Compound & Symmetry & System & Functional & Computed VBM–CBM gap [eV] \\
\hline
trigonal La$_{2}$YLuO$_{6}$ & P3m1 & -0.5% uniaxial strain along [0001] & PW91 & 4.05 \\
TaWC & P3m1 & - & revPBE & 0.00 \\